{"compound": "MnFeIn2O6", "space_group": "R3m", "method": "LDA+U, by the generalised Bloch theorem", "real-space period of the spiral magnetic order using the generalised Bloch theorem [Å]": 10}
{"compound": "hexagonal FeInO₃", "space_group": "P6₃/mmc", "method": "LDA+U, by the generalised Bloch theorem", "real-space period of the spiral magnetic order using the generalised Bloch theorem [Å]": 5}
{"compound": "MnO₄SiV", "space_group": "Pnma", "method": "LDA+U, by the generalised Bloch theorem", "real-space period of the spiral magnetic order using the generalised Bloch theorem [Å]": 63}
{"compound": "O₈P₂V₃", "space_group": "Cmce", "method": "LDA+U, by the generalised Bloch theorem", "real-space period of the spiral magnetic order using the generalised Bloch theorem [Å]": 13}